Compound; Space group; Case; Functional; Remark; Result
Ba-doped polar orthorhombic Hf₀.₅Zr₀.₅O₂ (Pca2₁) with Ba on 6.25% of cation sites and charge-compensating vacancies on 3.12% of O sites; -; (001) film biaxially strained by -2%, one Hf₁₅Zr₁₅Ba₂O₆₂ SQS, P reversal in 32 f.u., lowest path found, path unconstrained; DFT-PBEsol; "not checked against measurements; the path passes a structure below both polar states"; activation barrier for ferroelectric switching 11.3 meV per formula unit
rhombohedral LaAlO3; R-3c; interstitial H, net spin 1 μB at charge 0 and 0 μB at charge -1; HISS; "one charge is never the lowest (negative U); such values missed their lab check"; "photon energy of vertical emission on electron capture at charge 0, if radiative 0.13 eV; E_abs for electron photoemission to the conduction band from q = -1 (vertical) 3.84 eV; vertical transition energy for radiative hole capture, initial charge state -1 2.32 eV; vertical absorption energy for exciting a valence band electron to the defect at charge 0 6.03 eV"
grain-boundary diffusion of W in the Σ9 (114)[11̄0] symmetric tilt boundary of bcc Mo; -; -; DFT-r2SCAN; this method missed its lab check; "activation energy Q for diffusion parallel to [11̄0], incl. any defect formation 2.61 eV; activation energy Q for diffusion parallel to [221̄], incl. any defect formation 2.72 eV; minimum activation energy over directions, referenced to bulk diffusion -2.10 eV; lowest grain-boundary diffusion activation energy relative to bulk, including the segregation energy -2.10 eV"
α-cristobalite SiO₂(101) surface with 2.4 trimethylsiloxy groups/nm² and 2.4 OH/nm²; -; etch step (*O)Si(CH3)3 + HF(g) + NH3(g) → *OH + NH3(g) + SiF(CH3)3(g) (HF breaking the last Si-O back bond, with NH3 as the proton's relay), 1.63 nm^2 surface supercell; transition-state theory on ωB97M-V//r²SCAN+rVV10; r2SCAN+rVV10 missed its lab check on barriers; "base-10 logarithm of the forward rate constant in s⁻¹ at 25 °C, with the adsorbed state as the initial state -6.7; base-10 logarithm of the forward rate constant in s⁻¹ at 250 °C, with the adsorbed state as the initial state 1.5; base-10 logarithm of the forward rate constant in s⁻¹ at 600 °C, with the adsorbed state as the initial state 5.9"
amorphous HfSiO4; -; reaction Si-O + CH3OH → Si-OCH3 + H-O of one molecule with one Si-O bond, mean over 3 typical bonds; rev-vdW-DF2 on r²SCAN+rVV10 geometries; "barely checked against measurements; a learned potential made the glass; probably about 0.2 eV too low, to judge by coupled cluster on molecules; the search is unsure in glasses with a metal; at some sites the attacked bond doesn't fully break; at some sites a higher saddle may lie on the way; at some sites it includes the molecule's move from another atom, where it may react more easily"; E_a (from the molecule's lowest state next to the bond) 1.51 eV
Ga DB (As_2O back-bonded) near Al₂O₃/In₀.₅Ga₀.₅As(001) with cation termination; -; 0.5 Å into the In0.5Ga0.5As from interface 2, the lower cation-terminated (001) face of In0.5Ga0.5As against Al2O3, total charge 0, reaction: Ga• + H2S → Ga-SH + H; r²SCAN+rVV10; "one path at one site in one model; the released atom ends up bonded, not free; the end is hardly a minimum; not checked against measurements"; "reverse reaction barrier 0.02 eV; reaction energy ΔE_r (E_FS − E_IS) 0.88 eV"
beta-Si₃N₄; -; interstitial O next to a Hf-for-Si substitution, charge -1, spin 1/2, about C1 symmetry, nucleus: Si with 4 N at 1.76 to 1.85 Å and 1 O at 1.79 Å, 1.79 Å from the atom with the most spin; DD-PBE0 on HSE06 geometries; this charge is never the stable one; net spin within the atom's Voronoi cell -0.010 electrons
Ni; -; interstitial C, most stable configuration on the diffusion path; RPBE; -; "on-site magnetic moment of the solute 0.0 Bohr magnetons; ΔM_tot (defective minus pristine cell) -3.1 Bohr magnetons"
gaseous Si(SiH3)F; -; name: fluoro(silyl)silicon; binary-encounter-Bethe (BEB) theory on G0W0 levels//ωB97X-D3(BJ); not checked against measurements; "electron-impact total ionization cross section (TICS) at 10 eV 0.312 Å²; electron-impact total ionization cross section (TICS) at 12 eV 0.798 Å²; electron-impact total ionization cross section (TICS) at 15 eV 2.00 Å²; electron-impact total ionization cross section (TICS) at 20 eV 4.19 Å²; electron-impact total ionization cross section (TICS) at 30 eV 7.09 Å²; electron-impact total ionization cross section (TICS) at 50 eV 8.99 Å²"
ordered Ga₀.₂₅Al₀.₇₅P; P4̄3m, cubic; interstitial Ar, alloy with ordered site occupancies; DD-RSH-CAM; "the carriers may be the host's own; a lower state may be missing; this method missed its lab check"; "highest thermodynamically stable charge state 2 e; lowest stable charge state 0.00 e"
ferroelectric orthorhombic HfO₂; -; N-for-O substitution next to an Al-for-Hf substitution, charge +1, at a 3-fold site of O, C1 symmetry, atom: the defect's Al, with 4 O and 1 N as neighbours; DFT-r2SCAN; -; "highest single-atom vibrational wavenumber with all other atoms frozen 533 cm^-1; single-atom vibrational frequency along the axis of intermediate stiffness with all other atoms frozen 419 cm^-1; Einstein-oscillator wavenumber ν̃_E for one atom vibrating along its axis of smallest force constant in an otherwise rigid lattice 303 cm^-1"
V_As defect in the vicinity of the interface between Al₂O₃ and the Ga-terminated (001) surface of GaAs; -; 1.7 Å beneath interface 1 in GaAs, upper cation-terminated (001) GaAs–Al₂O₃ interface; DFT-r2SCAN; "one site in one model; shallow levels aren't counted; includes a wider rearrangement of the stack"; "energetically favoured charge state with E_F at the top of the GaAs valence band 1 e; most stable defect charge when the Fermi energy is at the bottom of the GaAs conduction band -1 e"
elementary step CH₃OH* ⟶ CH₂OH* + H* on a Ru(0001) surface precovered with 1,5-cyclooctadiene at 1.3 nm⁻²; -; 1.59 nm² cell, cod: 1,5-cyclooctadiene; optB88-vdW//rev-vdW-DF2; not checked against measurements; reaction energy for separately adsorbed reactants and products -0.05 eV
bare AlN(101̄0) surface; -; "surface Al atom (bonded to 3 N, and to O of the adsorbate; level with the adsorbate-free surface's top heavy atom; Al-N 1.87 to 1.90 Å, Al-adsorbate O 1.88 Å; one of 3 alike) beside intact adsorbed W(CO)6, surface coverage 1.08 nm⁻²"; r²SCAN ΔSCF on r²SCAN+rVV10 geometries; "its lab check passed, but had no case like this; at best metastable, as a reacted form is lower; a bond of the surface opens"; "Al 2p3/2 chemical shift referenced to the substrate's own Al 2p3/2 line 1.33 eV; initial-state contribution to the Al 2p3/2 core-level shift relative to the substrate peak 1.17 eV; final-state contribution to the Al 2p3/2 core-level shift relative to the substrate peak 0.16 eV"
wurtzite GaN; P63mc; Mn on Ga's site next to interstitial N, charge -1, spin 2, about Cs symmetry, nucleus: Ga with 4 N at 1.89 to 1.96 Å, 3.21 Å from the atom with the most spin, mean of 2 alike; PBEsol on HSE06 geometries; the isotropic part lacks core polarization; "⁶⁹Ga isotropic hyperfine coupling 11.1 MHz; dipolar hyperfine coupling T(⁶⁹Ga) (A∥ = A_iso + 2T) 0.51 MHz"
zinc-blende ZnS; F-43m; S on Zn's site, in its lowest form at each charge; DD-r²SCAN; not checked against measurements; "(+/0) charge transition level above the VBM 0.90 eV; dε(+1/0)/dP, referenced to the VBM -34 meV/GPa; pressure coefficient of the energy separation from the (+1/0) level up to the CBM 95 meV/GPa"
a-Ga-Zn-O (cation ratio Ga:Zn = 1:1); -; "Zn atom (neighbours O at 1.90, 1.97 and 2.05 Å; H at 1.65 Å; nearest metal Zn at 2.99 Å; 1.65 Å from the defect) at interstitial H (charge -1; as H on metal; nearest metals Zn at 1.6 Å, Zn at 1.8 Å, Ga at 2.8 Å, Zn at 2.9 Å and Zn at 2.9 Å)"; DFT-r2SCAN; "such values missed their lab check; a learned potential made the glass; usually not the lowest form at this charge"; "QCC C_Q for Zn-67 14.9 MHz; quadrupolar asymmetry 0.59"
sinoite (Si₂N₂O); -; O-on-N antisite, spin magnetic moments of 1 and 0 μB in charge states -2 and -3, respectively; DD-r²SCAN; "one charge is never the lowest (negative U); such values missed their lab check"; "E_abs for electron photoemission to the conduction band from q = -3 (vertical) 2.92 eV; vertical transition energy for radiative hole capture, initial charge state -3 5.13 eV"
gas-phase dissociative electron attachment e⁻ + LaH(iPr)2 → LaH(iPr)⁻ (rearranged) + iPr; -; -; PBE0-D3(BJ)//ωB97X-D3(BJ); not checked against measurements; 0 K thermochemical threshold energy 1.83 eV
Fe on Ga's site with added H near the interface of SiO2 on the polar faces of GaN; -; 3.2 Å into the GaN from interface 1, the Ga face, (0001), of GaN against SiO2; DFT-HSE06; "one site in one model; its depth differs with its charge"; "M_tot (spin) for charge state +1 5 Bohr magnetons; peak single-atom spin from Hirshfeld population analysis, on Fe, in the +1 charge state 4.00 Bohr magnetons"
amorphous indium gallium zinc oxide with an atomic ratio of In:Ga:Zn = 1:3:2; -; Zn atom (bonded to 4 O at 1.94 to 2.14 Å), defect-free, melt-quenched sample 8; r²SCAN with semicore states; "such values missed their lab check; a learned potential made the glass"; QCC C_Q for Zn-67 25.8 MHz
a-In-Zn-O (cation ratio In:Zn = 1:3); -; "Zn atom (bonded to 4 O; 3.88 Å from the defect) at an O vacancy with one H 3.7 Å away (charge -1; as H on metal; the missing O was bonded to 4 Zn; the metals nearest to the vacant site are Zn at 1.3 Å, Zn at 1.7 Å, Zn at 1.7 Å, Zn at 2.8 Å and In at 3.3 Å)"; LAK on r²SCAN geometries; "such values missed their lab check; a learned potential made the glass; it may ionize in a larger cell; metals trap two of the electrons, and in HSE06 such forms are almost never as stable as charge +1; includes a lasting rearrangement of the glass"; QCC C_Q for Zn-67 19.5 MHz
an O vacancy near the interface of amorphous La2O3 on amorphous HfO2; -; 4.1 Å into the amorphous HfO2 from interface 2, at a site bonded to 3 Hf; TASK; "one site in one model; a nearby site is lower; a lower state of another sort isn't counted; a lower structure may be missing; the same calculation in HSE06 missed its lab check"; (+2/+1) charge transition level above the VBM of amorphous La₂O₃ 2.64 eV
Pca2_1 Hf₀.₅Zr₀.₅O₂(111) ferroelectric capacitor with Ir(111) electrodes under short-circuit boundary conditions; -; 6 cation planes thick, ordered alloy, fcc Ir strained to fit the film, abrupt single-domain model, polarization counted from cubic fluorite, with 1/2 O added for each outermost cation at its top interface, at the top electrode; PBEsol on r²SCAN+rVV10 geometries; "the same calculation in r2SCAN+rVV10 missed its lab check; includes any change in the interface's bonding"; ferroelectric modulation of the electron barrier height (polarisation away from minus towards the electrode) 0.24 eV